Calculated properties

We ran DFT (PBEsol) on BeRbK3P2 (space group R3m) and found that its incompressibility is 18 GPa.